First-principles data

free-standing (001) slab of tetragonal (P42/nmc) Hf0.5Zr0.5O2 with 6 cation layers, alternating Hf/Zr planes, coverage of 2 O_ads (peroxo) per 26 Å² per side, indexed to a 3.6 × 3.6 × 5.2 Å cell by HSE06 on r²SCAN+rVV10 geometries (remark: this method missed its lab check; the k-mesh can miss a band edge) => ionisation energy (from the bulk band edge, mean of both faces) 10.24 eV